Simulation summary

r2SCAN+rVV10 gives Cs2MgNiH6 in I4/mmm, tetragonal a magnetic moment of 0.00 μB/atom.

r2SCAN gives BaPd2GeP in P4/nmm, tetragonal a formation energy of -0.75 eV/atom.